First-principles data

- otherwise H-passivated Si(001)-2×1 surface with non-rebonded SB steps, reaction Si3H8(g) → Si2H5* + SiH3* (dissociative adsorption) at two neighbouring atoms of a step's edge (bare Si and bare Si), 4.73 nm² surface cell: RPBE//r²SCAN+rVV10 (remark: r2SCAN+rVV10 missed its lab check on barriers; a spin crossing wasn't calculated) E_a from the adsorbed state 0.65 eV, energy of the transition state above the separated reactants 1.15 eV, reverse barrier 2.50 eV, ΔE‡_overall, largest rise from any state to a subsequent one 1.15 eV
- otherwise hydrogen-covered silicon (110) surface, reaction Br* + H* → HBr(g) (recombinative desorption) at two bonded surface atoms (Ge-Br and Ge-H), 1.25 nm² surface cell: HSE06-D3(BJ)//r²SCAN+rVV10 (remark: r2SCAN+rVV10 missed its lab check on barriers) ΔE‡ 2.05 eV, activation energy of the reverse reaction starting from the adsorbed products 0.05 eV, effective energy barrier including the desorption step (largest climb from any state to any later state) 2.40 eV
- a-SiO₂ with 4.1 surface OH sites per nm², etch step (*O)2SiF2 + H2O(g) + H2O(g) → (*O)SiF2(OH) + *OH + H2O(g) (H2O breaking the Si-O back bond, with a second H2O as the proton's relay; once the site has reacted with 1 HF), Si center, neighbors before reaction F (1.57 Å), F (1.58 Å), O (1.60 Å) and O (1.61 Å), scission of the 1.61 Å bond, 1.45 nm² cell: HSE06-D3(BJ)//r²SCAN+rVV10 with a ωB97M-V cluster correction (remark: r2SCAN+rVV10 missed its lab check on barriers; one patch of a glass that a learned potential made; one site of one small amorphous model; the surface is metastable, as it has a lower form) E_a (from the adsorbed state) 1.03 eV, ΔE_TS vs. isolated reactants -0.34 eV, overall E_a (max. rise from any state to a later one, incl. desorption) 1.03 eV
- amorphous Si₃N₄, surface groups: 4.3 NH₂/nm² + 4.3 NH/nm², reaction N-H* + MoO2(acac)2 → N-MoO(OH)(acac)2* (MoO2(acac)2 = bis(acetylacetonato)dioxomolybdenum), 2.33 nm² supercell: optB88-vdW//r²SCAN+rVV10 (remark: r2SCAN+rVV10 missed its lab check on barriers; its edge-sharing tetrahedra may be unusually reactive; one patch of a glass that a learned potential made; the slab has a lower form) activation barrier relative to the adsorbed state 0.92 eV, saddle-point energy relative to the isolated reactants -0.45 eV